First-principles data

r²SCAN+SOC run on Ga3AlAs4 (space group P2_1), Zn substituting for Ga (Zn_Ga) (site 3 of 3), 1/12 substitution (remark: doubtful: it includes the strain energy of another functional's geometry) finished: substitution energy = 0.5 eV
LDA run on ZrSi2 (space group C2/c), Sn substituting for Zr (Sn_Zr), 1/10 substitution (remark: doubtful: it includes the strain energy of another functional's geometry) finished: substitution energy = 5.2 eV
r2SCAN run on Pd5SnP (space group P4/mmm), Sb substituting for Sn (Sb_Sn), 1/4 substitution finished: substitution energy = 0.6 eV
PBEsol run on YRu2Ga2B (space group P4/mmm), Cu substituting for Ru (Cu_Ru), 1/8 substitution finished: substitution energy = 1.4 eV
PET-MAD-S 1.6 (machine-learned potential) run on AgAl3As2Te2 (space group P-4m2), S substituting for Te (S_Te), 1/8 substitution finished: substitution energy = -0.9 eV
SevenNet-l3i5 (machine-learned potential) run on Yb2SnGe2 (space group P4/mbm), Al substituting for Ge (Al_Ge), 1/12 substitution finished: substitution energy = 0.6 eV
N12 run on BaCuSi2P3 (space group P21/m), Pb substituting for Si, 1 in 8 (remark: doubtful: it includes the strain energy of another functional's geometry) finished: substitution energy = 2.1 eV
PBEsol run on Yb7Au3 (space group P63mc), Ca substituting for Yb (site 1 of 3), 1 in 28 finished: substitution energy = 0.1 eV